When NiGe (nickel germanide) (Pnma) (MnP-type, b < a < c, uniaxial tension along [100], all other stress components relaxed) is calculated with DFT (r2SCAN), the tensile modulus at low strain is 139 GPa.